Within HSE12s, C3LuNY7 (No. 160) (remark: doubtful: it includes the strain energy of another functional's geometry) is found to have a mixing energy relative to Y8C3N and Lu8C3N in the R-3m structure of -1.216 meV per atom.